Simulation summary

| formula | case | theory | remark | result |
|---|---|---|---|---|
| methyl-terminated OSG (SiCOH) with Me/Si = 1.0 (Si22C22O33H66 cell) | reaction Si-O + H2S → Si-SH + H-O of one molecule with one Si-O bond, at one 1.65 Å bond picked for a low product, with the attacked Si bonded to 3 O and 1 C, and the leaving O to 2 Si at an angle of 128° to the bond, in the product | r2SCAN+rVV10 | the glass is a bond-switching model | distance from the attacked Si to the leaving O 3.80 Å; distance from the attacked Si to the molecule's S 2.15 Å; distance from the molecule's S to the transferred H 2.42 Å; distance from the leaving O to the transferred H 0.97 Å |
| non-crystalline SiOCN with 11 atom % H (represented by Si40O40N18C10H14) | reaction Si-O + HCl → Si-Cl + H-O of one molecule with one Si-O bond, at one 1.63 Å bond picked for a low transition state and for a low product, with the attacked Si bonded to 4 O, and the leaving O to 2 Si at an angle of 144° to the bond, with the molecule beside it, before it reacts | r2SCAN+rVV10 | the glass is a bond-switching model | distance from the attacked Si to the leaving O 1.63 Å; distance from the attacked Si to the molecule's Cl 4.32 Å; distance from the molecule's Cl to the transferred H 1.30 Å; distance from the leaving O to the transferred H 5.39 Å |
| Si4O5N2 glass | reaction Si-O + H2 → Si-H + H-O of one molecule with one Si-O bond, single representative site, Si-O length 1.65 Å, attacked Si coordination 2 O + 2 N, leaving O coordination 2 Si, Si-O-Si angle 139 deg, intact molecule beside the bond | r2SCAN+rVV10 | a learned potential made the glass | distance from the attacked Si to the leaving O 1.65 Å; distance from the attacked Si to the molecule's attacking H 3.10 Å; distance from the molecule's attacking H to the transferred H 0.74 Å; distance from the leaving O to the transferred H 2.43 Å |
| fluorosilicate glass (SiOF) with 7% F (modelled as Si36F8O68) | reaction Si-O + H2S → Si-SH + H-O of one molecule with one Si-O bond, at one 1.61 Å bond picked as typical, with the attacked Si bonded to 4 O, and the leaving O to 2 Si at an angle of 168° to the bond, with the molecule beside it, before it reacts | r2SCAN+rVV10 | the glass is a bond-switching model | distance from the attacked Si to the leaving O 1.61 Å; distance from the attacked Si to the molecule's S 4.06 Å; distance from the molecule's S to the transferred H 1.34 Å; distance from the leaving O to the transferred H 4.27 Å |